Computed values

According to transition-state theory on HSE06-D3(BJ)//r2SCAN+rVV10, the reaction [C4H9S]* + HfI4 → I* + [C4H9S]HfI3 at a full inhibitor layer of butanethiol (bound by BuSH + OH* → C4H9S* + H2O; 3.3 per nm²) on amorphous HfO$_2$ with 6.7 OH/nm² (1.19 nm² slab cell, gas phase at 10 Pa) (remark: not checked against measurements; from a constrained structure, not a true saddle; in the adsorbed product the ligand only bridges to the surface; one patch of a glass that a learned potential made; with estimated vibrations) has a log10(net TOF / s⁻¹) at 150 °C, without competing reactions of 1.5, a log10(net TOF / s⁻¹) at 250 °C, without competing reactions of 3.9 and a log10(net TOF / s⁻¹) at 350 °C, without competing reactions of 3.9.
According to transition-state theory on optB88-vdW//r2SCAN+rVV10, the reaction N-H* + Ru(tmm)(CO)3 → N-Ru(CO)3(tmm·H)* (Ru(tmm)(CO)3 = tricarbonyl(trimethylenemethane)ruthenium) at a full inhibitor layer of hexafluoroacetylacetone (enol) (bound by Hhfac + NH2* → C5HO2F6* + NH3; 1.7 per nm²) on a-Si$_3$N$_4$ with an areal density of 4.3 per nm² for NH$_2$ and 4.3 per nm² for NH (1.16 nm² slab cell, gas phase at 10 Pa) (remark: not checked against measurements; from a constrained structure, not a true saddle; its edge-sharing tetrahedra may be unusually reactive; one patch of a glass that a learned potential made; the product can fall back, so it assumes a further step that takes 1 s; the slab has a lower form; with estimated vibrations) has a log10(net TOF / s⁻¹) at 150 °C, without competing reactions of -25.6, a log10(net TOF / s⁻¹) at 250 °C, without competing reactions of -22.2 and a log10(net TOF / s⁻¹) at 350 °C, without competing reactions of -20.8.
According to transition-state theory on rev-vdW-DF2//r2SCAN+rVV10, the reaction MoCl5 → MoCl4* + Cl* at a full inhibitor layer of methanethiol (bound by MeSH + OH* → CH3S* + H2O; 4.5 per nm²) on amorphous Al2O3 with 7.2 OH per nm² (1.11 nm² cell, gas at 10 Pa) (remark: not checked against measurements; from a constrained structure, not a true saddle; in the adsorbed product the ligand only bridges to the surface; one patch of a glass that a learned potential made; the product can fall back, so it assumes a further step that takes 1 s; the slab has a lower form; with estimated vibrations) has a log10(net TOF / s⁻¹) at 250 °C, without competing reactions of -20.8, a log10(net TOF / s⁻¹) at 400 °C, without competing reactions of -19.2 and a log10(net TOF / s⁻¹) at 550 °C, without competing reactions of -18.2.
At the transition-state theory on rev-vdW-DF2//r2SCAN+rVV10 level, the reaction OH* + H2 → H* + H2O on model native oxide of Cu: Cu$_2$O(100), bridging OH coverage 5.6 per nm² (1.43 nm² slab cell, gas phase at 10 Pa) (remark: r2SCAN+rVV10 missed its lab check on barriers) shows a log10(net TOF / s⁻¹) at 150 °C, without competing reactions of -9.1, a log10(net TOF / s⁻¹) at 250 °C, without competing reactions of -6.8, a log10(net TOF / s⁻¹) at 350 °C, without competing reactions of -5.2 and a log10(net TOF / s⁻¹) at 450 °C, without competing reactions of -4.0.
According to transition-state theory on optB88-vdW//r2SCAN+rVV10, the reaction [C4H10O3P]H* + RuCp2 → [C4H10O3P]Ru(C5H5)* + CpH (RuCp2 = bis(cyclopentadienyl)ruthenium) at a full inhibitor layer of butylphosphonic acid (bound by BuPO3H2 → PC4H10O3* + ½ H2; 5.7 per nm²), less one molecule per cell, on clean Ru(0001) (1.57 nm² slab cell, gas phase at 10 Pa) (remark: not checked against measurements; from a constrained structure, not a true saddle; the final products' energy is unknown; the reference layer relaxed to a lower form; with estimated vibrations) has a log10(net TOF / s⁻¹) at 150 °C, without competing reactions of -31.6, a log10(net TOF / s⁻¹) at 250 °C, without competing reactions of -25.7 and a log10(net TOF / s⁻¹) at 350 °C, without competing reactions of -21.6.
At the transition-state theory on optB88-vdW//r2SCAN+rVV10 level, the reaction Hf(NMe2)4 → Hf(NMe2)3* + NMe2* (Hf(NMe2)4 = tetrakis(dimethylamido)hafnium) at a full inhibitor layer of acetylacetone (enol) (bound by Hacac → C5H7O2* + ½ H2; 2.7 per nm²), less one molecule per cell, on bare Cu(111) (1.48 nm² cell, gas at 10 Pa) (remark: not checked against measurements; the inhibitors move aside, over an unknown barrier; the product can fall back, so it assumes a further step that takes 1 s; with estimated vibrations) shows a log10(net TOF / s⁻¹) at 150 °C, without competing reactions of -18.9, a log10(net TOF / s⁻¹) at 250 °C, without competing reactions of -18.8 and a log10(net TOF / s⁻¹) at 350 °C, without competing reactions of -18.7.
According to transition-state theory on r2SCAN+rVV10, the reaction [C5H12O2Si]H* + RuO4 → [C5H12O2Si]ORuO2(OH)* at a full inhibitor layer of trimethoxy(propyl)silane (bound by Si(nPr)(OMe)3 + H* → SiC5H13O2* + CH4O; 2.8 per nm²) on amorphous SiO$_2$ with 4.1 OH/nm² (1.45 nm² slab cell, gas phase at 10 Pa) (remark: not checked against measurements; an unconfirmed saddle; one patch of a glass that a learned potential made; the product can fall back, so it assumes a further step that takes 1 s; the slab has a lower form; with estimated vibrations) has a log10(net TOF / s⁻¹) at 150 °C, without competing reactions of -3.9, a log10(net TOF / s⁻¹) at 250 °C, without competing reactions of -3.0 and a log10(net TOF / s⁻¹) at 350 °C, without competing reactions of -3.3.
At the transition-state theory on optB88-vdW//r2SCAN+rVV10 level, the reaction OctSH → C8H17S* + H* (OctSH = 1-octanethiol) on bare W(110) (1.48 nm² cell, gas at 10 Pa) (remark: r2SCAN+rVV10 missed its lab check on sticking probabilities; crowded by its periodic images; with estimated vibrations) shows a log10(net TOF / s⁻¹) at 150 °C, without competing reactions of 4.3, a log10(net TOF / s⁻¹) at 250 °C, without competing reactions of 4.3, a log10(net TOF / s⁻¹) at 350 °C, without competing reactions of 4.2 and a log10(net TOF / s⁻¹) at 450 °C, without competing reactions of 4.2.
At the transition-state theory on optB88-vdW//r2SCAN+rVV10 level, the reaction [C4H9S]* + MoO2Cl2 → Cl* + [C4H9S]MoO2Cl at a full inhibitor layer of butanethiol (bound by BuSH → C4H9S* + ½ H2; 5.4 per nm²) on clean Pt(111) (1.67 nm² slab cell, gas phase at 10 Pa) (remark: not checked against measurements; from a constrained structure, not a true saddle; the top may be a constrained point on the way into the layer; with estimated vibrations) shows a log10(net TOF / s⁻¹) at 250 °C, without competing reactions of -14.6, a log10(net TOF / s⁻¹) at 400 °C, without competing reactions of -11.5 and a log10(net TOF / s⁻¹) at 550 °C, without competing reactions of -9.4.
According to transition-state theory on rev-vdW-DF2//r2SCAN+rVV10, the reaction OH* + aniline → NHPh* + H2O on amorphous WO3 with 4.1 OH per nm² (a model of tungsten's native oxide) (1.46 nm² cell, gas at 10 Pa) (remark: this method missed its lab check on sticking probabilities; an upper limit; from a constrained structure, not a true saddle; one patch of a glass that a learned potential made; with estimated vibrations) has a log10(net TOF / s⁻¹) at 150 °C, without competing reactions of -10.6, a log10(net TOF / s⁻¹) at 250 °C, without competing reactions of -8.7, a log10(net TOF / s⁻¹) at 350 °C, without competing reactions of -7.4 and a log10(net TOF / s⁻¹) at 450 °C, without competing reactions of -6.5.
According to transition-state theory on optB88-vdW//r2SCAN+rVV10, the reaction Ru(tmm)(CO)3 → Ru(tmm)(CO)2* + CO* (Ru(tmm)(CO)3 = tricarbonyl(trimethylenemethane)ruthenium) at a full inhibitor layer of butyltrihydroxysilane (bound by Si(nBu)(OH)3 → SiC4H11O3* + ½ H2; 5.6 per nm²) on bare (100) face of TiN (1.78 nm² slab cell, gas phase at 10 Pa) (remark: not checked against measurements; a surface atom is drawn up, over an unknown barrier; from a constrained structure, not a true saddle; its electronic state is in doubt; the final products' energy is unknown; with estimated vibrations) has a log10(net TOF / s⁻¹) at 150 °C, without competing reactions of -116.8, a log10(net TOF / s⁻¹) at 250 °C, without competing reactions of -94.9 and a log10(net TOF / s⁻¹) at 350 °C, without competing reactions of -80.0.
According to transition-state theory on r2SCAN+rVV10, the reaction MoO2(acac)2 → C10H13MoO6* + H* (by C-H scission; MoO2(acac)2 = bis(acetylacetonato)dioxomolybdenum) at a full inhibitor layer of (dimethylamino)trimethylsilane (bound by SiMe3(NMe2) → SiC5H14N* + ½ H2; 2.0 per nm²), less one molecule per cell, on bare Mo(110) (1.54 nm² cell, gas at 10 Pa) (remark: not checked against measurements; with estimated vibrations) has a log10(net TOF / s⁻¹) at 150 °C, without competing reactions of 4.2, a log10(net TOF / s⁻¹) at 250 °C, without competing reactions of 4.1 and a log10(net TOF / s⁻¹) at 350 °C, without competing reactions of 4.1.
According to transition-state theory on r2SCAN+rVV10, the reaction N-H* + Ru(dmpd)2 → N-Ru(dmpd)* + Hdmpd (Ru(dmpd)2 = bis(2,4-dimethylpentadienyl)ruthenium) on AlN(0001) with 3/4 ML NH$_2$ and 1/4 ML NH$_3$ on the top-layer Al atoms (1.00 nm² slab cell, gas phase at 10 Pa) (remark: this method missed its lab check on sticking probabilities; a lower path may exist; an upper limit; the polar slab has an unscreened field) has a log10(net TOF / s⁻¹) at 150 °C, without competing reactions of -25.0, a log10(net TOF / s⁻¹) at 250 °C, without competing reactions of -20.4, a log10(net TOF / s⁻¹) at 350 °C, without competing reactions of -17.3 and a log10(net TOF / s⁻¹) at 450 °C, without competing reactions of -14.9.
At the transition-state theory on HSE06-D3(BJ)//r2SCAN+rVV10 level, the reaction [C4H9O3P]H* + HfCl4 → [C4H9O3P]HfCl3* + HCl at a full inhibitor layer of butylphosphonic acid (bound by BuPO3H2 + OH* → PC4H10O3* + H2O; 3.4 per nm²), less one molecule per cell, on Mo native oxide, modeled as a-MoO$_3$ with 4.1 OH/nm² (1.46 nm² slab cell, gas phase at 10 Pa) (remark: not checked against measurements; a structure isn't fully relaxed; from a constrained structure, not a true saddle; one patch of a glass that a learned potential made; the reference layer relaxed to a lower form; with estimated vibrations) shows a log10(net TOF / s⁻¹) at 150 °C, without competing reactions of 4.2, a log10(net TOF / s⁻¹) at 250 °C, without competing reactions of 4.1 and a log10(net TOF / s⁻¹) at 350 °C, without competing reactions of 4.1.
At the transition-state theory on HSE06-D3(BJ)//r2SCAN+rVV10 level, the reaction O-H* + Ru(EtCp)2 → O-Ru(EtCp)* + EtCpH (Ru(EtCp)2 = bis(ethylcyclopentadienyl)ruthenium) at a full inhibitor layer of butylphosphonic acid (bound by BuPO3H2 + OH* → PC4H10O3* + H2O; 4.5 per nm²) on m-ZrO$_2$($\bar{1}$11) hydroxylated with 4.5 bridging OH nm⁻² (1.33 nm² slab cell, gas phase at 10 Pa) (remark: not checked against measurements; from a constrained structure, not a true saddle; the final products' energy is unknown; the reference layer relaxed to a lower form; with estimated vibrations) shows a log10(net TOF / s⁻¹) at 150 °C, without competing reactions of -115.6, a log10(net TOF / s⁻¹) at 250 °C, without competing reactions of -93.9 and a log10(net TOF / s⁻¹) at 350 °C, without competing reactions of -79.1.